Crystal	Space group	Theory	L*	CIELAB a* (+ red, − green)	CIELAB b*	CIELAB chroma C*
NbP	I41md	r2SCAN	76	1	4	4
BaIrGa4	Pmma	r2SCAN	76	-2	2	3
tetragonal Nb₂Cu	P4/nmm	r2SCAN	81	3	-1	3
Sc2Pt4GaAl	P4/mmm	r2SCAN	77	15	26	30
cubic ZrPtAuZn	F-43m	r2SCAN	71	-2	8	9
Nb2Au2Al	Cmmm	r2SCAN	79	-3	3	4
orthorhombic Mg₃AgGa₄	Immm	r2SCAN	90	2	-1	2
monoclinic La₄ReBr₅	C2/m	r2SCAN+rVV10	60	1	-6	6